With r²SCAN, we obtain for ordered Ta0.5Nb2.5In [I4/mmm] a polycrystalline transverse sound velocity of 2.584 km/s and a θ_D from the mean sound velocity of 323.6 K.

With PET-MAD-S 1.6 (machine-learned potential), we obtain for ScAlInTe4 [Imma] a polycrystalline transverse sound velocity of 1.883 km/s and a θ_D from the mean sound velocity of 199.1 K.